Formula & Symmetry & Case & Theory & Maximum long-time d-shell magnetic moment in the paramagnetic phase [μB] & Largest equal-time local magnetic moment of any d shell [μB] \\
\hline
S₄Se₄VW₃ & P3m1 & neutral sulfur vacancy (site 1 of 4), 36 atoms per supercell & PBEsol+DMFT & 0.530 & 1.845 \\
L12 Fe₃Pt & Pm3̄m & - & PBEsol+DMFT & 1.939 & 2.472 \\